According to LDA, a nanosheet of 1T-SnSSe (1-layer) has an energy of cleavage of 0.2 J m⁻².
According to PBE+D3(BJ), a sheet of Zr2SSe2Te (Pm) (2 layers) has an energy of cleavage of 0.5 J m⁻².
According to LDA, a nanosheet of SnBiSbTe$_4$ (No. 160) (1-layer) has an energy of cleavage of 0.3 J m⁻².
At the r2SCAN+D3(BJ)-ATM level, a nanosheet of WSSe (No. 6) (1-layer) shows an energy of cleavage of 0.4 J m⁻².